DFT results

- bare Mo(110), reaction MoCl5 → MoCl4* + Cl* at a full inhibitor layer of pivalic acid (bound by tBuCOOH → C5H9O* + O* + ½ H2; 2.6 per nm²), less one molecule per cell,, 1.54 nm² cell, gas at 10 Pa: transition-state theory on r²SCAN+rVV10 (remark: not checked against measurements; an upper limit; with estimated vibrations) log10 of the reactive uptake coefficient at 400 °C 0.0
- bare TiN(100), reaction [C4H9O3P]H* + RuCp2 → [C4H9O3P]Ru(C5H5)* + CpH (RuCp2 = bis(cyclopentadienyl)ruthenium) at a full inhibitor layer of butylphosphonic acid (bound by BuPO3H2 → PC4H10O3* + ½ H2; 5.6 per nm²), 1.78 nm² cell, gas at 10 Pa: transition-state theory on r²SCAN+rVV10 (remark: not checked against measurements; from a constrained structure, not a true saddle; with estimated vibrations) log10 of the reactive uptake coefficient at 250 °C -86.3
- W(110) (clean surface), reaction Si(nPr)(OMe)3 → C6H15O3Si* + H* (by C-H scission; Si(nPr)(OMe)3 = trimethoxy(propyl)silane), 1.13 nm² supercell, gas pressure 10 Pa: transition-state theory on rev-vdW-DF2//r²SCAN+rVV10 (remark: this method missed its lab check on sticking probabilities; with estimated vibrations) log10 of the reactive uptake coefficient at 250 °C 0.0